Computed values

PBE0 run on Hf2ZrPtS8 (space group P-1) (remark: doubtful: it includes the strain energy of another functional's geometry) finished: energy of mixing from HfPtS4 and HfZrS4 in the C2/m structure = 36.68 meV/atom